a-Ta2O5 slab with 4.7 surface OH per nm², HfCl4 adsorbed on a full inhibitor layer of aniline (bound by aniline + OH* → C6H6N* + H2O; 3.9 per nm²), in-plane cell area 1.27 nm² by r2SCAN+rVV10 (remark: one patch of a glass that a learned potential made; the slab has a lower form) → shortest distance from the molecule's Hf to an inhibitor's C 2.81 Å, height of the precursor's Hf above the undisturbed layer's top heavy atom -0.2 Å, net Bader charge of the adsorbed molecule -0.07 e
clean Ru(0001) surface, tetrakis(dimethylamido)hafnium adsorbed on a full inhibitor layer of pyridine (bound by pyridine → pyridine*; 2.5 per nm²), in-plane cell area 1.57 nm² by r2SCAN+rVV10 → shortest distance from the molecule's Hf to an inhibitor's C 3.66 Å, height of the precursor's Hf above the undisturbed layer's top heavy atom 3.5 Å, net Bader charge of the adsorbed molecule 0.03 e
bare W(110), HfCl4 adsorbed on a full inhibitor layer of 1,3-dimethylimidazol-2-ylidene (bound by IMe → C5H7N2* + ½ H2; 3.4 per nm²), 1.48 nm² cell by r2SCAN+rVV10 → shortest distance from the molecule's Hf to an inhibitor's C 2.53 Å, height of the precursor's Hf above the undisturbed layer's top heavy atom 1.1 Å, net Bader charge of the adsorbed molecule -0.23 e
clean Mo(110) surface, HfCl4 adsorbed on a full inhibitor layer of pyridine (bound by pyridine → C5H4N* + ½ H2; 4.6 per nm²), less one molecule per cell,, in-plane cell area 1.54 nm² by r2SCAN+rVV10 (remark: the inhibitors move aside, over an unknown barrier) → shortest distance from the molecule's Hf to an inhibitor's C 2.36 Å, shortest distance from the molecule's Cl to the surface's Mo 2.47 Å, height of the precursor's Hf above the undisturbed layer's top heavy atom -0.2 Å, net Bader charge of the adsorbed molecule -0.49 e